Simulation summary

compound & case & functional & result \\
\hline
pre-reaction complex of the gas-phase ligand exchange NiHCl + AlH3 → NiH2 + AlH2Cl & triplet & ωB97X-D3(BJ) & Al-Cl distance (bond that the reaction forms) 4.58 Å; Al-Cl Mayer bond order (bond that the reaction forms) 0.03 \\
the transition state of the gas-phase protolysis AlCl3 + CH3C(O)OH → Al(CH3C(O)O)Cl2 + HCl & singlet path & ωB97X-D3(BJ) & Al-Cl distance (breaking bond) 2.48 Å; Al-Cl Mayer bond order (breaking bond) 0.44; H-O distance (breaking bond) 2.09 Å; H-O Mayer bond order (breaking bond) 0.00; Al-O distance (forming bond) 1.80 Å; Al-O Mayer bond order (forming bond) 1.11 \\
initial complex formed between Al(NH2)Cl2 and NH3 in the gas phase before protolytic cleavage to Al(NH2)2Cl and HCl & singlet & ωB97X-D3(BJ) & Al-Cl distance (bond that the reaction breaks) 2.13 Å; Al-Cl Mayer bond order (bond that the reaction breaks) 1.11; H-N distance (bond that the reaction breaks) 1.02 Å; H-N Mayer bond order (bond that the reaction breaks) 0.96; Al-N distance (bond that the reaction forms) 2.01 Å; Al-N Mayer bond order (bond that the reaction forms) 0.58 \\